| Crystal | System | Theory | Remark | Thermochemical threshold at 0 K [eV] |
|---|---|---|---|---|
| gas-phase dissociative ionization e⁻ + tfac → CH3C(O)CHCCF3⁺ (as loosely held pieces) + O + 2 e⁻ | parent molecule: the neutral radical of the trifluoroacetylacetonato ligand | PBE0-D3(BJ)//ωB97X-D3(BJ) | not checked against measurements | 13.37 |